MoPd$_{4}$ [I4/m], neutral Pd monovacancy, Pd-rich case, periodic cell with 30 atoms | r2SCAN | E$_{form}$: 1.77 eV
ScCu$_{8}$Sn$_{3}$ [P3m1], neutral H interstitial, relative to the pure elements, supercell of 36 atoms | HSE06 (remark: doubtful: it includes the strain energy of another functional's geometry) | E$_{form}$: 0.07 eV
Sc$_{6}$Sn$_{2}$O [P-3m1], neutral Sn-on-Sc antisite defect, relative to the pure elements, supercell of 27 atoms | HSE06 (remark: doubtful: it includes the strain energy of another functional's geometry) | E$_{form}$: 0.57 eV
ZrIrIn$_{5}$ [P4/mmm], neutral Zr monovacancy, relative to the pure elements, supercell of 28 atoms | r2SCAN | E$_{form}$: 0.38 eV
Sn$_{2}$GeSi [P6$_{3}$mc], neutral Sn monovacancy (next to 1 Ge and 3 Sn), relative to the pure elements, supercell of 32 atoms | mBEEF (remark: doubtful: it includes the strain energy of another functional's geometry) | E$_{form}$: 0.89 eV
MgLa$_{2}$Rh$_{3}$Ge$_{4}$ [P-4m2], neutral Rh monovacancy (5-fold site), relative to the pure elements, supercell of 30 atoms | optB88-vdW (remark: doubtful: it includes the strain energy of another functional's geometry) | E$_{form}$: 1.23 eV
TlTaF$_{6}$ [R-3], neutral Tl monovacancy, relative to the pure elements, supercell of 32 atoms | PBEsol | E$_{form}$: 4.08 eV
InGa$_{5}$AlSb$_{7}$ [Cm], neutral Sb monovacancy (site 6 of 7), relative to the pure elements, supercell of 28 atoms | MS0 (remark: doubtful: it includes the strain energy of another functional's geometry) | E$_{form}$: 3.06 eV
HfWTi$_{3}$C$_{5}$ [R3m], neutral Ti-on-W antisite defect, relative to the pure elements, supercell of 40 atoms | AM05 (remark: doubtful: it includes the strain energy of another functional's geometry) | E$_{form}$: -1.98 eV
SrCa$_{2}$YSe$_{4}$ [P2/m], neutral Sr-on-Ca antisite defect (site 2 of 2), relative to the pure elements, supercell of 32 atoms | mBEEF (remark: doubtful: it includes the strain energy of another functional's geometry) | E$_{form}$: 0.18 eV
Mg$_{3}$AgIn [Pm-3m], neutral Mg monovacancy (14-fold site), relative to the pure elements, supercell of 30 atoms | PBEsol (remark: doubtful) | E$_{form}$: 0.18 eV
Ni3CuAl4 [Pmmm], neutral Ni-on-Cu antisite, 32-atom cell, from the pure elements | BEEF-vdW (remark: doubtful: it includes the strain energy of another functional's geometry) | E$_{form}$: -1.01 eV